First-principles data

crystal & case & theory & Hirshfeld charge on each In atom [e] & minimum Hirshfeld charge on a single I atom [e] & most positive stockholder (Hirshfeld) charge of any I atom [e] \\
\hline
gaseous [InI3]2 & name: indium triiodide dimer & ωB97X-D3(BJ) & 0.32 & -0.16 & -0.01 \\